Computed values

r²SCAN+rVV10 gives Ag8Hg3AuGe4Te8S8 (space group P1) a volume per atom of 26.2 Å3/atom.
r²SCAN predicts that CuHg2InSe4 (space group Pmn2_1) has a net spin moment of 0.00 Bohr magnetons per atom.
r²SCAN+U gives Sr16V7WO32 (space group P4/mmm) a volume per atom of 13.5 Å3/atom.
DD-r²SCANH with spin-orbit coupling predicts that Ag2MgSiTe4 (space group I-4) has a theoretical Eg of 1.80 eV.
r²SCAN predicts that MgHf2N3 (space group Pnma) has an elongation of the equilibrium crystal habit of 1, an equilibrium morphology flatness of 1.02, a ⟨γ⟩_Wulff of 1.55 J m-2, an E_f of a 5 nm nanoparticle of -1.614 eV per atom and an equilibrium morphology sphericity of 0.82.
r²SCAN gives a neutral Pd vacancy in CaSc5Pd6 (space group P4/mmm) a M_tot(with vacancy) − M_tot(pristine) of 0.00 μ_B.
HSE06 predicts that SrAuO2 (space group C2/m) has a theoretical minimum direct band gap of 2.92 eV.
r²SCAN predicts that SrCa3O4 (space group Cmmm) has a mass per unit volume of 3.86 g/cm3, a decomposition energy (negative if stable) of 29 meV/atom and a cohesive energy of 5.55 eV per atom.
r²SCAN gives Li3LaPd2 (space group C2/m) a volume per atom of 18.8 Å3/atom.
r²SCAN+rVV10 gives Zr4GaC2 (space group Cmcm) a mass per unit volume of 6.64 g/cm3, a decomposition energy (negative if stable) of 30 meV/atom, a cohesive energy of 6.90 eV per atom and a N(EF) of 0.46 per eV per atom.
r²SCAN predicts that Nb2NiSi2(31-1) surface (space group C2/m) (non-spin-polarized) has an E_vac − EF of 4.49 eV.
r²SCAN+rVV10 gives Ag2SiF6 (silver fluorosilicate) (space group C2/m) an energy separation to the next conduction band at the CBM of 3.89 eV, a smallest separation ΔE_min to the next band for near-edge hole states of 0.01 eV, an effective hole mass mh* along the direction of smallest mass of 6.98 mₑ, a highest hole effective mass in any crystal direction of 20.6 mₑ, a magnitude of the exchange splitting of the valence band edge of 0.00 eV and a separation ΔE between the top valence band and the next lower band at the hole band edge of 0.12 eV.
r²SCANh gives Ti2GaN (space group P6_3/mmc) a volume per atom of 12.8 Å3/atom.
r²SCAN gives CaY3Ti4O12 (space group Pm) a ΔEf of -3.52 eV per atom.
r²SCAN gives the (211) surface of GaAlSb2 (space group P-4m2) a surface energy per unit area of 0.69 J m-2.
PBEsol gives the (001) surface of Lu3Pd2Ga9 (space group Immm) a surface energy per unit area of 1.20 J m-2.
evGW0 predicts that YSb3Se6 (space group P21/m) has a theoretical Eg of 1.20 eV.
HSE06, as a correction to r²SCAN+rVV10 gives the (111) surface of Ca2SnO4 (space group Pbam) an ionization energy (HSE06) of 6.19 eV and an electron affinity χ calculated with HSE06 of 1.66 eV.
r²SCAN predicts that CuCd2GaTe4 (space group I-42m) has a ΔEf of -0.43 eV per atom.
r²SCAN predicts that La2Cu2In (space group P4/mbm) has a modulus of rigidity of 21 GPa and a Young's modulus of 57 GPa.
r²SCAN gives Lu15Bi16ReO48(011) surface (space group P1) a surface energy per unit area of 0.75 J m-2.
r²SCAN gives LiTaN2 (space group R-3m) a mass per unit volume of 8.61 g/cm3, a decomposition energy (negative if stable) of 47 meV/atom and a cohesive energy of 6.01 eV per atom.
PBEsol predicts that Zr36TaGe17N18 (space group P-6m2) has a ΔEf of -1.29 eV per atom.
r²SCANh predicts that Ba8Zn15SnO24 (space group Fmm2) has a ΔEf of -1.99 eV per atom.
r²SCAN+rVV10 gives Ca3Se2Cl2 (space group R-3m) a volume per atom of 26.3 Å3/atom.
r²SCAN predicts that Ti2ReIn (space group Fm-3m) has a ΔEf of -0.28 eV per atom.
r²SCAN predicts that TiFe5 (space group Cmmm) has a net spin moment of 1.74 Bohr magnetons per atom.
r²SCAN gives MnFeAl2 (space group Pmmm) a bulk modulus K of 115 GPa.
r²SCAN+U gives Fe19Si12O48 (space group P-1) a net spin moment of 0.03 Bohr magnetons per atom.
HSE06+D3 predicts that ZnGaAsS (space group Pmm2) has a theoretical minimum direct band gap of 1.23 eV, a theoretical Eg^SOC of 1.18 eV, a mass per unit volume of 4.83 g/cm3 and a decomposition energy (negative if stable) of 118 meV/atom.
r²SCAN+rVV10 gives La5AsS4 (space group I4/mmm) (remark: 100% if the elements aren't told apart) a surface area fraction of the dominant form on the equilibrium crystal shape of 67 %.
band alignment in G0W0 (on r²SCAN's bands) predicts that the (0001) surface of Ba5Nb4O15 (space group P-3m1) (atoms: as cut) has an ionization energy (G0W0) of 5.12 eV and an EA (G0W0) of 0.61 eV.